DFT results

Formula & Symmetry & System & Functional & Remark & Result \\
\hline
sandwich of non-crystalline SiO$_{2}$ between molybdenum (110) slabs enriched in oxygen by 1.8 atoms per nm² & - & O atom (bonded to 2 Si at 1.64 to 1.66 Å with an angle of 123°; 2.8 Å from the defect's centre; 3.2 Å into the amorphous SiO2 from the electrode's outer plane) at N on O's site (1.5 Å outside the electrode's outer plane) in a stack & r²SCAN & one small model of the interface; the stack has a lower, rebuilt form & q$_{Bader}$(O) in the ground state -1.68 e; core-hole-induced increase in on-site electron occupation for bands within about 1 eV of E$_{F}$ -0.01 \\
A-type lanthanum oxide & - & interstitial hydrogen next to a germanium-on-lanthanum substitution, in the q = +2 charge state & r²SCAN & - & Bader charge of one O atom 1.4 Å from the defect center -1.35 e; Bader charge of one O atom 1.7 Å from the defect center -1.35 e; Bader charge of one O atom 2.2 Å from the defect center -1.40 e; Bader charge of one O atom 2.7 Å from the defect center -1.34 e; Bader charge of one O atom 2.8 Å from the defect center -1.38 e; Bader charge of one La atom 3.2 Å from the defect center 2.11 e \\
O-covered Ir(111) (0.25 ML, fcc sites, 2×2) & - & surface O atom (bonded to 2 Ir, and to Ti of the adsorbate; 0.3 Å above the adsorbate-free surface's top heavy atom) beside reacted TiBr4 (split into Br3Ti (on Ir and O) and Br (on Ir)), adsorbed at an areal density of 0.98/nm² & r2SCAN on r2SCAN+rVV10 geometries & other products may be lower & ground-state q$_{Bader}$(O) -0.95 e; final-state Bader charge of O, including the core-hole charge -0.71 e \\
α-cristobalite SiO2(101) with 4.9 single silanols per nm² & - & O atom (in H5O3Si2; bonded to 2 O) of the adsorbed product of the step O-SiH2(SiH3)* + O3 → O-SiH(SiH3)(OOOH)* (earlier: Si3H8 binds at O-H and loses SiH3 as SiH4), coverage 0.61 per nm² & r2SCAN on r2SCAN+rVV10 geometries & the product may have lower forms; less sure, as electrons probably drifted into a level that the hole pulls down & final-state Bader charge of O, including the core-hole charge 0.03 e; gain in QTAIM electron population of the adsorbate due to the core hole (exaggerates the charge transfer) 0.11 \\
pristine Ti(0001) & - & O atom (in C5HF4O2; bonded to C, and to 3 Ti of the surface; one of 2 alike) of reacted hexafluoroacetylacetone (enol) (split into C5HF4O2 (on Ti), 2 × F (on Ti) and H (on Ti)), adsorbed at an areal density of 0.84/nm² & r2SCAN on r2SCAN+rVV10 geometries & other products may be lower & ground-state q$_{Bader}$(O) -1.29 e; final-state Bader charge of O, including the core-hole charge -0.80 e; gain in QTAIM electron population of the adsorbate due to the core hole (exaggerates the charge transfer) 0.51; CLS_max − CLS_min for O 1s over like atoms (initial state) 0.16 eV \\
surface-hydroxylated (0001) α-Al$_{2}$O$_{3}$ (areal density of bridging OH = 15.3 nm⁻²) & - & surface O atom (bonded to 2 Al, and to W of the adsorbate; 0.1 Å above the adsorbate-free surface's top heavy atom) beside the adsorbed product of the step O-H* + O-WCl4* → (O)2WCl3* + HCl (earlier: WCl5 binds at O-H and loses Cl as HCl), adsorbed at an areal density of 0.73/nm² & r2SCAN on r2SCAN+rVV10 geometries & the product may have lower forms & ground-state q$_{Bader}$(O) -1.23 e \\
ordered Hf$_{0.5}$Zr$_{0.5}$O$_{2}$ & Pc, No. 7 & oxygen vacancy next to a tantalum-on-hafnium substitution, -1 charge state, polar o-phase, Hf and Zr ordered on alternate (001) planes, O site with O–Hf = 2.12–2.24 Å (×2) and O–Zr = 2.15–2.26 Å (×2) & r²SCAN & the vacancy's electrons may be shared out unevenly & Bader charge of one O atom 3.1 Å from the defect center -1.37 e; mean Bader charge on 3 O atoms at 3.2 Å from the defect centre -1.32 e; Bader charge of one O atom 3.5 Å from the defect center -1.33 e; Bader charge of one O atom 3.6 Å from the defect center -1.33 e; Bader charge of one O atom 3.7 Å from the defect center -1.33 e; Bader charge of one O atom 3.9 Å from the defect center -1.32 e \\
bare, unpassivated (-111) surface of the monoclinic polymorph of ZrO$_{2}$ & - & surface O atom (bonded to 2 Zr, and to B of the adsorbate; level with the adsorbate-free surface's top heavy atom) beside intact adsorbed BF3, adsorbed at an areal density of 0.75/nm² & r2SCAN on r2SCAN+rVV10 geometries & - & ground-state q$_{Bader}$(O) -1.46 e; final-state Bader charge of O, including the core-hole charge -0.86 e \\
m-hafnium oxide & - & oxygen vacancy next to an yttrium-on-hafnium substitution, q = +1, 3-fold coordinated O site, host O–Hf bond lengths 2.04–2.14 Å & r²SCAN & - & Bader charge of one O atom 2.1 Å from the defect center -1.32 e; Bader charge of one O atom 2.3 Å from the defect center -1.32 e; Bader charge of one O atom 2.4 Å from the defect center -1.36 e; Bader charge of one O atom 2.5 Å from the defect center -1.36 e; Bader charge of one O atom 2.8 Å from the defect center -1.33 e; Bader charge of one Hf atom 2.8 Å from the defect center 2.59 e \\
rhombohedral perovskite lanthanum aluminate & - & strontium-on-lanthanum substitution next to a fluorine-on-oxygen substitution, in the q = 0 charge state & r²SCAN & - & mean Bader charge on 4 O atoms at 2.4 Å from the defect centre -1.57 e; mean Bader charge on 2 Al atoms at 2.5 Å from the defect centre 2.52 e; mean Bader charge on 4 O atoms at 3.4 Å from the defect centre -1.57 e; mean Bader charge on 4 O atoms at 3.5 Å from the defect centre -1.56 e; mean Bader charge on 2 O atoms at 4.2 Å from the defect centre -1.56 e \\
p(2×2) asymmetric-dimer reconstruction of clean Si(100) & - & O atom (bonded to Mo, and to Si of the surface; O-Mo 1.83 Å, O-surface Si 1.74 Å) of intact adsorbed MoO2Cl2, adsorbed at an areal density of 0.85/nm² & r2SCAN on r2SCAN+rVV10 geometries & at best metastable, as a reacted form is lower & ground-state q$_{Bader}$(O) -1.27 e \\
bixbyite indium oxide & - & oxygen self-interstitial next to a titanium-on-indium substitution, charge -1, on the In site with 6 O at 2.13 to 2.23 Å, atom: O with 1 Ti at 1.81 Å and 2 In at 2.14 to 2.22 Å, part of the defect & r²SCAN & - & O Bader charge q (ground state) -1.15 e; change in O Bader charge relative to the perfect crystal 0.14 e \\
zircon-type hafnium silicate & - & interstitial hydrogen next to a lanthanum-on-hafnium substitution, charge 0, atom: O with 1 Si at 1.60 Å, 1 Hf at 2.15 Å and 1 La at 2.29 Å, 2.3 Å from the defect & r²SCAN & - & O Bader charge q (ground state) -1.49 e; change in O Bader charge relative to the perfect crystal -0.01 e \\
hydroxylated β-Ga2O3(010), with 5.8 terminal OH and 5.8 bridging OH per nm² & - & O atom (in C5H7O2; bonded to C; accepting 2 H bonds from O) of reacted acetylacetone (enol) (split into C5H7O2 (on Ga) and H (on O)), coverage 0.73 per nm² & r2SCAN on r2SCAN+rVV10 geometries & other products may be lower & ground-state q$_{Bader}$(O) -1.24 e; final-state Bader charge of O, including the core-hole charge -0.74 e; gain in QTAIM electron population of the adsorbate due to the core hole (exaggerates the charge transfer) 0.18 \\
α-tin monoxide & P4/nmm, No. 129 & oxygen vacancy next to a sodium-on-tin substitution, charge +1, atom: O with 3 Sn at 2.13 to 2.18 Å and 1 Na at 2.27 Å, 2.3 Å from the defect & r²SCAN & - & O Bader charge q (ground state) -1.32 e; change in O Bader charge relative to the perfect crystal 0.00 e \\
OH- and H-passivated Ge(100)-2×1 (one of each per dimer, OH lining one side of the row and H the other) & - & surface O atom (bonded to Ge, and to Al of the adsorbate; level with the adsorbate-free surface's top heavy atom) beside the adsorbed product of the step O-H* + AlMe2(OiPr) → O-AlMe(OiPr)* + CH4, adsorbed at an areal density of 0.78/nm² & r2SCAN on r2SCAN+rVV10 geometries & the product may have lower forms & ground-state q$_{Bader}$(O) -1.39 e; final-state Bader charge of O, including the core-hole charge -0.83 e \\